crystal & space group & case & functional & remark & electron effective mass m* [m₀] \\
\hline
monoclinic YBi$_{2}$Cu$_{3}$O$_{6}$ & C2/m, No. 12 & - & LDA & - & 1.70 \\
InAl2P3 & Cc & - & r2SCAN+D3(BJ) & - & 0.34 \\
Mo2S2SeTe & Cm & sheet, 1 layer & LDA & - & 0.55 \\
monoclinic AgNCO & P2$_{1}$/m, No. 11 & two-dimensional crystal, 2 layers thick & GAM & - & 1.44 \\
monoclinic CaMg$_{3}$Mo$_{4}$O$_{16}$ & C2, No. 5 & - & TM & - & 3.02 \\
Cu2SiS3 & Imm2 & - & r2SCAN+D4 & - & 0.40 \\
trigonal Ca$_{2}$SnTe$_{3}$ & P-3m1, No. 164 & - & HSE06 & - & 0.23 \\
monoclinic CdHgTe$_{2}$ & P2$_{1}$/c, No. 14 & two-dimensional crystal, 3 layers thick & HSE06+D3(BJ) & - & 0.15 \\
rhombohedral Rb$_{2}$K$_{2}$BeAs$_{2}$ & R-3m, No. 166 & - & PBEsol & - & 0.26 \\
orthorhombic RbGa$_{2}$F$_{7}$ & Cmmm, No. 65 & - & PBEsol & - & 0.44 \\
trigonal CsInVCl$_{6}$ & P312, No. 149 & - & PBEsol & not the ground state & 0.89 \\
Ta2O5 & C2/m & - & r2SCAN & doubtful: it relaxed to a cell whose proportions differ from the given one's by over 8% & 0.76 \\
monoclinic W$_{5}$S$_{7}$Se$_{3}$ & Cm, No. 8 & - & r2SCAN+D3(BJ) & doubtful & 0.56 \\
Rb4IrO4 & C2/m & - & HSE03 & - & 3.27 \\
WMnGa$_2$O$_8$ & Cmmm, No. 65 & - & HSEsol & - & 0.46 \\
monoclinic TaNb$_{3}$N$_{4}$O$_{4}$ & C2, No. 5 & - & PBEsol & - & 0.35 \\
trigonal Cd$_{6}$Zn$_{6}$S$_{9}$Te$_{2}$Se & P31m, No. 157 & - & PBEsol & - & 0.12 \\
tetragonal Ac$_{4}$O$_{4}$BrCl$_{3}$ & I4mm, No. 107 & - & HLE17 & - & 0.71 \\
Y6TaNbO14 & C2 & - & OFR2 & - & 1.31 \\
FeWO4Cl & P4/nmm & sheet, 1 layer & rVV10 & not the ground state & 1.46 \\
monoclinic Mg$_{2}$HgZnSe$_{2}$S$_{2}$ & C2, No. 5 & - & PBEsol & - & 0.15 \\
Na4TaNb3Se6Te2 & Cm & - & PBEsol & doubtful & 0.51 \\
orthorhombic SnO (tin monoxide) & Pca2$_{1}$, No. 29 & two-dimensional crystal, 2 layers thick & rev-vdW-DF2 & - & 0.56 \\
monoclinic Al$_{5}$As$_{3}$Sb$_{2}$ & Cm, No. 8 & - & r2SCAN & doubtful & 0.35 \\
trigonal KLiMnCl$_{6}$ & P312, No. 149 & - & r2SCAN & doubtful & 7.13 \\
monoclinic InSbS & Cm, No. 8 & two-dimensional crystal, 1-layer & r2SCAN+D3(BJ) & - & 0.70 \\
tetragonal Cs$_{2}$GeCl$_{5}$Br & I4mm, No. 107 & - & r2SCAN & - & 0.63 \\
tetragonal Pb$_{5}$S$_{3}$Se$_{2}$ & I4/mmm, No. 139 & - & r2SCAN+rVV10 & - & 0.16 \\
RhTeCl & C2/m & sheet, 1 layer & r2SCAN+rVV10 & - & 0.44 \\
monoclinic Ag$_{2}$AlGaSe$_{4}$ & Pc, No. 7 & - & PBEsol & - & 0.09 \\
tetragonal K$_{2}$InGaTe$_{4}$ & I-4, No. 82 & - & PBEsol & - & 0.23 \\
triclinic Au$_{4}$SiGeO$_{6}$ & P1, No. 1 & - & r2SCAN & doubtful: two programs disagree under PBEsol & 0.68 \\